DFT results

## epsilon carbide (CFe$_3$)
MS0 results
net moment: 1.6 μB per atom
experimental value: CFe3 (cementite, Pnma): saturation moment per atom = 1.2 μB (291 K, average per Fe atom at 18 C)

## Cl$_5$K$_2$Ni (space group I4mm)
HSE06 results
net moment: 0.1 μB per atom

## F$_6$NiTa (space group P4/mmm), ordered, space group P4/mmm, 33% unlike pairs
HSE06 results
net moment: 0.2 μB per atom

## Fe7Sn (space group I4/mmm), on the lattice of Fe7Ge
PBEsol results
remark: doubtful
net moment: 0.8 μB per atom

## Co$_2$MnPd (space group P3m1)
PBEsol results
net moment: 1.8 μB per atom

## Fe$_2$Se$_6$Sr (space group P$\bar{3}$1m)
mTASK results
net moment: 0.6 μB per atom

## Ba$_2$NiPdSb$_2$ (space group P$\bar{6}$m2)
LDA results
net moment: 0.0 μB per atom

## CrRu2Ni9 (space group P4/mmm)
PBEsol results
net moment: 0.2 μB per atom

## Ba$_2$FeO$_6$Ru (space group Fm$\bar{3}$m), uniaxially strained by +1.5% along [111]
HSE06 results
net moment: 0.8 μB per atom

## GdO$_2$ (space group P4$_2$/mnm)
PBEsol+U results
net moment: 2.0 μB per atom

## pyrite-type MnTe2 (space group Pa-3)
r2SCAN results
net moment: 1.7 μB per atom

## AsFe$_3$ (space group Pm$\bar{3}$n)
PBEsol results
net moment: 1.7 μB per atom